Computed values

- diamond cubic Si, Mn substitutional, charge -2, spin 5/2, about Td symmetry, nucleus: Si with 4 Si at 2.33 to 2.36 Å, 3.87 Å from the atom with the most spin, mean of 12 alike: hybrid DFT (HSE06) (remark: rough, as it's sensitive to the k-mesh; the isotropic part lacks core polarization) isotropic HFCC of ²⁹Si -4.16 MHz, anisotropic ²⁹Si hyperfine constant b (A∥ = a + 2b) -0.39 MHz